Simulation summary

With r2SCAN with semicore states, we obtain for a Zn atom (bonded to 4 O at 1.93 to 2.03 Å) (the lower in coupling of 2 such) in amorphous InGaZnO4 of low density (5.24 g/cm³) (defect-free, quenched sample 5) (remark: such values missed their lab check; a learned potential made the glass) a quadrupole coupling C_Q of ⁶⁷Zn of -20.2 MHz.